Computed values

When MnGa4 (space group Im-3m) is calculated with r2SCAN, the net spin moment is 0.00 μB per atom.